Calculated properties

At the DFT (PBEsol) level, Fe3Co2 in Fmmm shows a longest distance from Fe to its first shell of neighbours of 2.435 Å.
At the DFT (PBE) level, MnFeGa2F10 in C2/m (+3% biaxial strain in the (001) plane) shows a longest distance from Fe to its first shell of neighbours of 1.916 Å and a strain normal to the (001) plane of -3.679 %.